| compound | space group | method | remark | ω_max(Γ) [cm⁻¹] |
|---|---|---|---|---|
| rhombohedral Ba2AgAs | R-3m | DFT-PBEsol | without LO-TO splitting | 127 |